- amorphous InGaZnO4 with a low mass density of 5.24 g cm⁻³, O atom (bonded to 2 Ga and 1 Zn; 3.30 Å from the defect) at interstitial H (charge -1; as H on metal; nearest metals Zn at 1.6 Å, In at 2.0 Å, Ga at 2.9 Å, Ga at 3.1 Å and In at 3.3 Å): HSE06 on r²SCAN geometries (remark: such values missed their lab check; a learned potential made the glass; usually not the lowest form at this charge) quadrupole coupling C_Q of ¹⁷O 5.92 MHz